rhombohedral La$_{6}$RhIr$_{2}$Au (R3) by DFT-r2SCAN => d$_{NN}$(La–Ir) 2.88 Å, d$_{NN}$(La–Rh) 2.90 Å, d$_{NN}$(La–Au) 3.08 Å
rhombohedral Sn$_{3}$IrS$_{8}$ (R$\bar{3}$m) by r2SCAN+rVV10 => imaginary dielectric function ε$_{2}$ (interband only) at 0.5 eV 7.2, imaginary dielectric function ε$_{2}$ (interband only) at 0.75 eV 2.9, imaginary dielectric function ε$_{2}$ (interband only) at 1 eV 3.5, imaginary dielectric function ε$_{2}$ (interband only) at 1.25 eV 2.4, imaginary dielectric function ε$_{2}$ (interband only) at 1.5 eV 0.77, imaginary dielectric function ε$_{2}$ (interband only) at 2 eV 1.9
triclinic Mg$_{5}$Zr (P$\bar{1}$) by DFT-r2SCAN => 4d-projected local density of states at the Fermi level per eV per zirconium atom 1.75
orthorhombic KHg$_{2}$(SO$_{3}$)Cl$_{3}$ (Cmc2$_{1}$) by DFT-HSE06 => calculated energy gap 3.9 eV
Cu4Te2SeS (I-42m) by DFT-r2SCAN => principal component of the electric field gradient at the copper site -4.12 ×10²¹ V/m², EFG asymmetry parameter η at the Cu site 0.77, Cu quadrupolar coupling constant C$_{Q}$ (absolute value) 21.9 MHz, maximum copper nuclear quadrupole resonance (NQR) frequency 12.0 MHz, principal component of the electric field gradient at the tellurium site -16.4 ×10²¹ V/m², EFG asymmetry parameter η at the Te site 0.00
orthorhombic NaIn(TeO$_{3}$)$_{2}$ (Pbca) by DFT-r2SCAN => ΔE(VB1–VB2) 0.00 eV
tetragonal ScAgSn$_{2}$ (P4/mmm) by DFT-r2SCAN => plasma frequency 5.49 eV, RMS Fermi velocity 7.52 ×10⁵ m/s, product of electrical resistivity ρ and carrier mean free path λ 13.1 ×10⁻¹⁶ Ω m², smallest principal plasma frequency 5.16 eV, ħω_p (max) 6.10 eV, figure of merit ρλ along the optimal transport axis 10.8 ×10⁻¹⁶ Ω m²
kesterite Cu$_{2}$CoSnSe$_{4}$ by DFT-r2SCAN => ⟨q$_{Bader}$⟩(Cu) 0.43 e, ⟨q$_{Bader}$⟩(Co) 0.76 e, ⟨q$_{Bader}$⟩(Sn) 1.20 e, ⟨q$_{Bader}$⟩(Se) -0.70 e
orthorhombic La$_{4}$PdGe (Pmmn) by DFT-r2SCAN => R at λ = 450 nm 53 %, R at λ = 550 nm 57 %, R at λ = 633 nm 56 %, R at λ = 650 nm 56 %
CaZn2F6 (P-31m) by DFT-r2SCAN => principal component of the electric field gradient at the calcium site -0.43 ×10²¹ V/m², EFG asymmetry parameter η at the Ca site 0.00, Ca quadrupolar coupling constant C$_{Q}$ (absolute value) 0.426 MHz, maximum calcium nuclear quadrupole resonance (NQR) frequency 0.091 MHz, principal component of the electric field gradient at the zinc site 1.09 ×10²¹ V/m², EFG asymmetry parameter η at the Zn site 0.00
Mg2PdPt5 (Pbam) by DFT-r2SCAN => Pd quadrupolar coupling constant C$_{Q}$ (absolute value) 60.8 MHz, maximum palladium nuclear quadrupole resonance (NQR) frequency 18.1 MHz
rhombohedral Pm$_{6}$IO$_{12}$ (R$\bar{3}$) by DFT-r2SCAN => d$_{NN}$(I–O) 2.03 Å, d$_{NN}$(Pm–O) 2.29 Å